First-principles data

With DFT-PBEsol, we obtain for SiSe2 in C2221 a harmonic average of the effective mass of holes over crystal directions of 1.921 m_0.